Simulation summary

silicon nitride wet-etch step in which aqueous HF with H3PO4 breaks the Si-N bond of the model cluster Si(NH2)3-NH2, 1 M pre-complexed etchant, +3 explicit H2O, associative route
functional: ωB97M-V/C-PCM//B3LYP-D4
remark: this method missed its lab check
Gibbs energy change ΔG for forming the prereaction complex from the separated reactants at 25 °C: -25.9 kJ mol⁻¹
Gibbs free energy of the first transition state (Si-F bond formation) relative to the separated reactants at 25 °C: 12.5 kJ mol⁻¹
free energy of intermediate 1 (adduct) at 25 °C with respect to the separated reactants: -77.3 kJ mol⁻¹
free energy of intermediate 2 (an adduct) with respect to the isolated reactants at 25 °C: -61.7 kJ mol⁻¹
ΔG(TS3) vs. separated reactants (Si–O formation, H transfer, 25 °C): -39.8 kJ mol⁻¹
ΔG(INT3, adduct) vs. separated reactants at 25 °C: -116.8 kJ mol⁻¹

the aqueous cleavage of the Ge-Si bond of Ge(SiH3)(OH)2-SiH3 (a cluster model of SiGe) by HF2⁻, 1 further explicit water, etchant at 1 mol/L, associative path
functional: ωB97M-V/SMD//B3LYP-D4
remark: this method missed its lab check; with so few waters the separated reactants lie too high, so the etchant seems too reactive
Gibbs energy change ΔG for forming the prereaction complex from the separated reactants at 25 °C: 14.0 kJ mol⁻¹
Gibbs free energy of the first transition state (Ge-F bond formation) relative to the separated reactants at 25 °C: 49.8 kJ mol⁻¹
free energy of intermediate 1 (adduct) at 25 °C with respect to the separated reactants: 33.8 kJ mol⁻¹
Gibbs free energy of the second intermediate (bond cleaved, new group on the central atom) relative to the separated reactants at 25 °C: 118.7 kJ mol⁻¹
ΔG(TS3, 3 H transfers) vs. separated reactants at 25 °C: 127.9 kJ mol⁻¹
free energy of the product complex with respect to the isolated reactants at 25 °C: -37.7 kJ mol⁻¹

aqueous-phase scission of the hafnium–oxygen bond in Hf(OH)2F-OHf(OH)3 (a molecular model for HfO2) by H3PO4, 3 additional explicit waters, etchant concentration 1 mol/L, via initial coordination of the entering group to the metal
functional: ωB97M-V/SMD//B3LYP-D4
remark: this method missed its lab check; includes the metal's uptake of water; the metal may hold too few waters; forms with a further bridge, which can be much lower, were left out
Gibbs energy change ΔG for forming the prereaction complex from the separated reactants at 25 °C: -107.8 kJ mol⁻¹
Gibbs free energy of the first transition state (Hf-O bond formation) relative to the separated reactants at 25 °C: -87.2 kJ mol⁻¹
relative free energy ΔG of IM1 at 25 °C (bond still intact, new ligand other than water at the metal centre, separated reactants taken as zero): -140.5 kJ mol⁻¹
ΔG of the second intermediate vs. separated reactants (bond intact, new ligand other than H2O on the metal, 25 °C): -82.7 kJ mol⁻¹
ΔG(TS3, Hf–O cleavage) vs. separated reactants at 25 °C: -67.3 kJ mol⁻¹
free energy of the product complex with respect to the isolated reactants at 25 °C: -89.2 kJ mol⁻¹

the aqueous oxidation of the Si-Sn bond of SiH3-SnH3 (a cluster model of SiGeSn) by peracetic acid, 3 further explicit waters, etchant at 1 mol/L, one-step oxidation
functional: LC-ωPBE-D3(BJ)/SMD//B3LYP-D4
remark: this method missed its lab check
Gibbs energy change ΔG for forming the prereaction complex from the separated reactants at 25 °C: 22.7 kJ mol⁻¹
Gibbs energy of the transition state relative to the separated reactants (Si-O forms, Sn-O forms, Si-Sn breaks, O-O breaks and 2 H transfers, 25 °C): 122.1 kJ/mol
free energy of the product complex with respect to the isolated reactants at 25 °C: -404.2 kJ mol⁻¹

aqueous SiF3-OSiH3 + HF2⁻ reaction (Si–O cleavage, SiO2 cluster model), with 3 extra explicit water molecules and 1 M etchant, via an associative route
functional: ωB97M-V/SMD//B3LYP-D4
remark: this method missed its lab check
Gibbs energy change ΔG for forming the prereaction complex from the separated reactants at 25 °C: 25.9 kJ mol⁻¹
free energy of intermediate 1 (adduct) at 25 °C with respect to the separated reactants: -22.2 kJ mol⁻¹
Gibbs free energy of TS2 (Si–F bond formation and 2 H transfers) relative to the separated reactants at 25 °C: -2.2 kJ mol⁻¹
free energy of intermediate 2 (an adduct) with respect to the isolated reactants at 25 °C: -33.3 kJ mol⁻¹
ΔG(INT3, adduct) vs. separated reactants at 25 °C: -43.7 kJ mol⁻¹
ΔG_TS4 relative to the sum of the isolated reactants (Si-O scission, T = 25 °C): -17.8 kJ mol⁻¹

cleavage of the Ge-H bond in GeH2(GeH3)-H (Ge cluster model) by aqueous OH⁻, extra explicit H2O: 3, etchant: 1 mol/L, pathway: direct, no adduct
functional: r2SCAN-D4/SMD//B3LYP-D4
remark: this method missed its lab check
Gibbs energy change ΔG for forming the prereaction complex from the separated reactants at 25 °C: 29.2 kJ mol⁻¹
G(intermediate) − G(separated reactants) at 25 °C (bond broken, new group on the center): 107.6 kJ mol⁻¹
Gibbs free energy of the second transition state (H transfer) relative to the separated reactants at 25 °C: 106.5 kJ mol⁻¹
free energy of the product complex with respect to the isolated reactants at 25 °C: 11.1 kJ mol⁻¹

aqueous etch step in which the Si-O bond of the Hf-silicate cluster Si(OH)3-OHf(OH)3 is acid-hydrolyzed with H3O⁺, with 3 extra explicit water molecules and 1 M etchant, via an associative route
functional: LC-ωPBE-D3(BJ)/SMD//B3LYP-D4
remark: this method missed its lab check; includes the metal's uptake of water; the metal may hold too few waters; forms with a further bridge, which can be much lower, were left out
Gibbs energy change ΔG for forming the prereaction complex from the separated reactants at 25 °C: -52.6 kJ mol⁻¹
Gibbs free energy of the first transition state (Si-O bond formation) relative to the separated reactants at 25 °C: 20.1 kJ mol⁻¹
free energy of intermediate 1 (adduct) at 25 °C with respect to the separated reactants: 9.9 kJ mol⁻¹
Gibbs free energy of the second transition state (H transfer) relative to the separated reactants at 25 °C: 7.9 kJ mol⁻¹
free energy of intermediate 2 (an adduct) with respect to the isolated reactants at 25 °C: -4.0 kJ mol⁻¹
ΔG(TS3, Si–O cleavage) vs. separated reactants at 25 °C: 11.6 kJ mol⁻¹

Sn(OH)3-NHSn(OH)3 + HF reaction in water (Sn–N cleavage, cluster model of an oxidized Sn nitride surface), 3 additional explicit waters, etchant concentration 1 mol/L, via initial coordination of the entering group to the metal
functional: LC-ωPBE-D3(BJ)/SMD//B3LYP-D4
remark: this method missed its lab check; includes the metal's uptake of water; the metal may hold too few waters; forms with a further bridge, which can be much lower, were left out
Gibbs energy change ΔG for forming the prereaction complex from the separated reactants at 25 °C: -83.8 kJ mol⁻¹
free energy of activation for the first step (Sn–F bond formation with Sn–O bond scission and H transfer) measured from the separated reactants at 25 °C: -63.8 kJ mol⁻¹
ΔG(separated reactants → intermediate) at 25 °C, with the bond still intact and a new ligand other than water on the metal: -112.1 kJ mol⁻¹
ΔG_TS2 relative to the free reactants (Sn-N breaking, T = 25 °C): -54.7 kJ mol⁻¹
free energy of the product complex with respect to the isolated reactants at 25 °C: -113.9 kJ mol⁻¹